DFT results

crystal, theory, remark, result
"cubic BaF2(111)/tetragonal Bi2O2Se(101) stack, lattice match 2", r2SCAN+rVV10, -, work of separation (WoS) 0.371 J/m²; shortest film–substrate distance 2.54 Å; interfacial dipole -0.219 eV
cubic AlSb(110)/zinc-blende ZnTe(110) stack, r2SCAN+rVV10, -, work of separation (WoS) 1.18 J/m²; shortest film–substrate distance 2.59 Å; interfacial dipole 0.109 eV
hexagonal WC(10-11)/hexagonal Zr5Si3(10-10) stack, r2SCAN+rVV10, -, work of separation (WoS) 4.09 J/m²; shortest film–substrate distance 2.43 Å; ΔΦ (film relative to the substrate) 0.614 eV
"fcc Rh(100)/tetragonal MnGa(001) stack, lattice match 2", r2SCAN+rVV10, -, work of separation (WoS) 5.82 J/m²; shortest film–substrate distance 2.64 Å
Pm-3m BaZrO3(110) on P4mm BaTiO3(100), r2SCAN+rVV10, -, work of separation (WoS) 1.93 J/m²; shortest film–substrate distance 1.84 Å; interfacial dipole -0.195 eV
Im-3m Mo(100) on Fm-3m NaCl(100), r2SCAN+rVV10, this method failed a lab check: work of separation, work of separation (WoS) 0.532 J/m²
Pmmn Cu3Sn(100) on F-43m AlP(110), r2SCAN+rVV10, this method failed a lab check: work of separation, work of separation (WoS) 1.44 J/m²
"P63mc GaN(11-20) on Pcca BiGaO3(010), fit 4", r2SCAN+rVV10, -, work of separation (WoS) 0.700 J/m²; shortest film–substrate distance 1.96 Å; interfacial dipole 1.75 eV
Imma BaAg2(011) on P41212 Ti5Si4(100), r2SCAN+rVV10, -, work of separation (WoS) 1.72 J/m²; shortest film–substrate distance 2.51 Å; ΔΦ (film relative to the substrate) -1.56 eV
hexagonal Zn(0001)/cubic CaO(100) stack, r2SCAN+rVV10, this method failed a lab check: work of separation, work of separation (WoS) 0.727 J/m²
cubic Si(110)/orthorhombic AlGaN2(100) [wurtzite (11-20)] stack, r2SCAN+rVV10, -, work of separation (WoS) 2.62 J/m²; shortest film–substrate distance 1.79 Å; interfacial dipole 0.700 eV
"B2 TbMg(110)/tetragonal ZrO2(101) stack, lattice match 3", r2SCAN+rVV10, this method failed a lab check: work of separation, work of separation (WoS) 1.72 J/m²
orthorhombic Pd3S(001)/cubic GaP(110) stack, r2SCAN+rVV10, this method failed a lab check: work of separation, work of separation (WoS) 1.55 J/m²
Fm-3m RbBr(100) on I41/amd TiO2(112), r2SCAN+rVV10, -, work of separation (WoS) 0.236 J/m²; shortest film–substrate distance 2.57 Å; interfacial dipole -1.16 eV
bcc V(110)/cubic GaSb(110) stack, r2SCAN+rVV10, this method failed a lab check: work of separation, work of separation (WoS) 2.72 J/m²
"orthorhombic YAlO3(001)/perovskite GdGaO3(001) stack, lattice match 3", r2SCAN+rVV10, -, work of separation (WoS) 3.90 J/m²; shortest film–substrate distance 1.90 Å; interfacial dipole -0.179 eV